Calculated properties

Q: What does ωB97X-D3(BJ) give for gaseous GaCl2(hmds)⁻ (doublet, anion of: (bis(trimethylsilyl)amido)dichlorogallium)?
A: The center-to-ligand d_min(Ga–Cl) is 2.268 Å, the maximum Ga–Cl distance (central atom to ligand) is 2.282 Å, the gallium–nitrogen distance is 1.931 Å, the chlorine–gallium–chlorine angle is 105 °, the min ∠Cl-Ga-N is 106 ° and the largest ∠Cl–Ga–N is 111 °.